Computed values

Formula; Space group; Case; Method; Result
La2CuNiO5; C2/c; -; r2SCAN+U; V/N 13 A^3/atom
trigonal Cu₂RuO₆; P321; -; r²SCAN; formation energy from the elements -0.7 eV atom⁻¹
NaYMgWO6; P21; -; r²SCAN; total magnetic moment per atom 0.0 μB/atom
Ta3N5; C2/m; no spin; r²SCAN; calculated band-gap energy 2.1 eV
wollastonite-type CaGeO₃; -; -; r²SCAN; total magnetic moment per atom 0.0 μB/atom
trigonal Sr₂AlS₃; P3̄1m; -; r²SCAN; "density 3.13 g/cc; decomposition energy ΔE_d (compound minus competing phases) 115 meV/atom; cohesion energy 4.59 eV atom⁻¹"
triclinic Ag₂RhCO₂F₆; P1̄; start: HSE06; G0W0@HSE06; "HSE06+G0W0 band gap 3.76 eV; smallest direct QP gap between same-spin bands from one-shot GW on HSE06 3.76 eV; exchange splitting of the conduction band minimum from G0W0 on top of HSE06 0.00 eV; valence band edge spin splitting (HSE06+G0W0) 0.00 eV"
triclinic Ni₂HfO₄; P1; -; r2SCAN+U; formation energy from the elements -2.3 eV atom⁻¹